DFT results

Task: estimate the HSE06 on r²SCAN geometries result for a Zn atom (bonded to 3 O; to 5 O without the defect; 2.45 Å from the defect) at an O vacancy (charge +2; the missing O was bonded to 1 In and 3 Zn; nearest metals Zn at 2.2 Å, In at 2.2 Å, Zn at 2.4 Å, Zn at 2.5 Å and Zn at 3.3 Å) in InGaZnO<sub>4</sub> with an amorphous structure (remark: such values missed their lab check; a learned potential made the glass).
Answer: ⁶⁷Zn quadrupole coupling constant (C_Q) 52.7 MHz

Task: estimate the r²SCAN result for a Zn atom (bonded to 5 O; 2.46 Å from the defect) at interstitial H (charge -1; as H on metal; nearest metals Ga at 1.6 Å, In at 2.2 Å, Zn at 2.5 Å, In at 3.4 Å and Ga at 3.5 Å) in a-InGaZnO (In:Ga:Zn = 1:1:4) (remark: such values missed their lab check; a learned potential made the glass; usually not the lowest form at this charge; includes a lasting rearrangement of the glass).
Answer: ⁶⁷Zn quadrupole coupling constant (C_Q) -14.8 MHz and η (EFG) 0.69

Task: estimate the HSE06 on r²SCAN geometries result for a Zn atom (bonded to 5 O at 1.91 to 2.40 Å) in amorphous In-Zn oxide (In:Zn = 1:3) (defect-free, quenched sample 4) (remark: such values missed their lab check; a learned potential made the glass).
Answer: ⁶⁷Zn quadrupole coupling constant (C_Q) -24.4 MHz